Calculated properties

Q: What does PBEsol give for Mo substituting for Nb in NbPt5Pd2 in I4/mmm (1 in 5)?
A: The mean density of states in a window of roughly ±0.4 eV centred on E<sub>F</sub> is 0.945 states/eV per atom.

Task: estimate the r²SCAN+SOC result for a neutral Cu-on-Al antisite defect (site 1 of 3) in La<sub>2</sub>Ir<sub>3</sub>CuAl<sub>4</sub> in C222 (30-atom supercell, elemental reference states) (remark: doubtful: it includes the strain energy of another functional's geometry).
Answer: defect formation enthalpy ΔH<sub>f</sub> 1.43 eV

Task: estimate the HSE06 result for the (110) surface of GaVO4 in Cmcm (4.6 Å film).
Answer: ⟨d<sub>NN</sub>⟩ 1.760 Å, film thickness t from the outermost nuclear positions 2.296 Å and minimum interatomic distance 1.666 Å

Task: estimate the PBEsol result for a Sn-for-Sb substitution (site 1 of 4) in Ga<sub>5</sub>Al<sub>3</sub>As<sub>4</sub>Sb<sub>4</sub> in Cm (1 out of 8) (remark: doubtful).
Answer: total spin magnetic moment of the cell 0.488 Bohr magnetons and max. atomic spin moment m<sub>s</sub> 0.060 Bohr magnetons